Simulation summary

a-InGaZnO4 (cooling rate 270 K/ps), Ga atom (bonded to 5 O at 1.86 to 2.05 Å), defect-free, quenched sample 4 by LAK on r2SCAN geometries (remark: such values missed their lab check; a learned potential made the glass) → quadrupole coupling C_Q of ⁷¹Ga 7.6 MHz
silicon dioxide (SiO2), primary knock-on oxygen atom, α-quartz structure, bonded to 2 Si, 180-atom cell at 0 K, kicked along [0.1 0.09 -0.19 1], 54° from pointing at a bonded neighbour, on a line that passes 1.3 Å from the Si atom 1.0 Å ahead by r2SCAN molecular dynamics (remark: not checked against measurements) → energy stored in the relaxed damage (after a recoil of 15.7 eV) 7.83 eV, energy stored in the relaxed damage (after a recoil of 17.2 eV) 7.85 eV